Simulation summary

| formula | symmetry | system | method | result |
|---|---|---|---|---|
| pyrite-type GeN2 | Pa-3 | germanium-site chlorine, 1 in 8 | r2SCAN meta-GGA | net spin moment of the cell 1 μB; largest spin moment on one atom 0.365 μB |
| wurtzite-derived Mg2PN3 | - | phosphorus-site selenium, 1 in 6 | PBEsol+SOC | net spin moment of the cell 0.999 μB; largest spin moment on one atom 0.302 μB; largest orbital moment on one atom, in size 0.003 μB |
| InGaZnO4 | R3m | Be substituting for Ga, 1 in 4 | DFT (PBEsol) | net spin moment of the cell 0.940 μB; largest spin moment on one atom 0.375 μB |
| Ra2MnF6 | P-3m1 | neutral hydrogen interstitial defect, 27-atom cell | LAK | net spin moment of the cell 16 μB; largest spin moment on one atom 4.591 μB |